Calculated properties

## tetragonal indium aluminum phosphide (InAl$_{4}$P$_{5}$) (space group I-4m2)
GGA-PBEsol results
bulk modulus: 83 GPa

## tetragonal calcium silver germanide (Ca$_{3}$Ag$_{2}$Ge) (space group P4/mmm)
GGA-PBEsol results
bulk modulus: 45 GPa

## trigonal intermetallic InGaBi$_{2}$ (space group P3m1)
GGA-PBEsol results
bulk modulus: 38 GPa

## rhombohedral indium gallium antimonide (In$_{4}$Ga$_{3}$Sb$_{7}$) (space group R3m)
PET-OMAD-S (machine-learned potential) results
bulk modulus: 44 GPa

## trigonal strontium lead copper antimonide (SrPbCu$_{2}$Sb$_{2}$) (space group P-3m1)
GGA-PBEsol results
bulk modulus: 58 GPa

## tetragonal intermetallic ScNb$_{2}$Mg (space group P4/mmm)
PET-OMat-S (machine-learned potential) results
bulk modulus: 94 GPa

## tetragonal intermetallic Ca$_{2}$Pd (space group I4/mcm)
PET-OMat-S (machine-learned potential) results
bulk modulus: 36 GPa

## LaMoO4 (space group C2/c)
GGA-PBEsol results
bulk modulus: 140 GPa